First-principles data

According to PBEsol+DMFT, tetragonal Fe4Co3 intermetallic in I4/mmm, no. 139 has a largest lasting moment of a d shell in the paramagnet of 2.272 μB and a largest instantaneous moment of a d shell of 2.591 μB. At the PBEsol+DMFT level, Ti3S4Te2 in P-3m1 shows a largest lasting moment of a d shell in the paramagnet of 0.089 μB, a largest instantaneous moment of a d shell of 1.516 μB and a mass enhancement of the quasiparticles of 1.080. At the PBEsol+DMFT level, tetragonal Nb2WAl intermetallic in P4/mmm, no. 123 shows a largest lasting moment of a d shell in the paramagnet of 0.104 μB, a largest instantaneous moment of a d shell of 1.733 μB and a mass enhancement of the quasiparticles of 1.086. According to PBEsol+DMFT, trigonal W2Mo2CrN5 (tungsten molybdenum chromium nitride) in P3m1, no. 156 (P3m1 order with 14% unlike pairs) has a largest lasting moment of a d shell in the paramagnet of 1.939 μB, a largest instantaneous moment of a d shell of 2.676 μB and a mass enhancement of the quasiparticles of 1.936.